DFT results

DFT-r2SCAN gives SnInPt (F-43m) a density ρ of 10.72 g/cc, a formation energy ΔE_cp relative to the most competing phases of -26 meV atom⁻¹, a cohesion energy of 4.34 eV per atom and a total density of states (TDOS) at E_F of 0.30 per eV per atom.
DFT-r2SCAN predicts that Sc6MgC2O6 (Fm-3m) has a density ρ of 3.90 g/cc and a cohesion energy of 6.67 eV per atom.
DFT-r2SCAN gives AlZn2Ni4Ge (Pmmm) an E_form of -0.33 eV per atom.
DFT-r2SCAN gives ScAg3Hg4 (Im-3m) a density ρ of 11.91 g/cc, a formation energy ΔE_cp relative to the most competing phases of 121 meV atom⁻¹, a cohesion energy of 1.84 eV per atom and a total density of states (TDOS) at E_F of 0.69 per eV per atom.
DFT-r2SCAN predicts that the (100) surface plane of NbCsTeO6 (Imma) (remark: may be polar) has a γ_surf of 1.11 J/m^2.
DFT-r2SCAN gives disodium peroxide (Cmce) an E_form of -1.19 eV per atom. As measured, Na2O2 (P-62m) has a formation enthalpy of -515 kJ/mol (298 K).
DFT-r2SCAN gives La8PtTa6MoO32 (P1) an atomic volume of 13.7 A^3/atom.
DFT-PBEsol predicts that Re7Zr2N14 (C2221) has a bulk modulus B_0 of 226 GPa.
DFT-r2SCAN gives the (114) surface plane of Zn3Pd4Ti (I4/mmm) a γ_surf of 1.50 J/m^2.
DFT-HSE06 gives CuP15 (P21/c) a theoretical energy band gap of 2.04 eV.
DFT-r2SCAN predicts that Zr3SeS4 (R-3m) has an E_form of -1.80 eV per atom.
r2SCAN+rVV10 predicts that PtRbCs3Te (P21/m) has a magnetic moment of 0.00 μB per atom.
DFT-r2SCAN predicts that Cr2GeN (Cmcm) has a density ρ of 6.75 g/cc, a formation energy ΔE_cp relative to the most competing phases of 84 meV atom⁻¹, a cohesion energy of 4.26 eV per atom and a total density of states (TDOS) at E_F of 0.69 per eV per atom.
DFT-r2SCAN predicts that zinc metagermanate (C2/m) has a theoretical minimum direct energy gap of 2.99 eV.
DFT-r2SCAN predicts that the (001) surface plane of Rh2Mg2Sc (I4/mmm) has a γ_surf of 0.59 J/m^2.
optB86b-vdW predicts that AlS2 (P-4m2) has a magnetic moment of 0.00 μB per atom.